MgOs2O6 (#34); HSE; calculated direct band gap 2.00 eV; ρ 8.06 g/cc; decomposition energy ΔE_d (compound minus competing phases) 62 meV per atom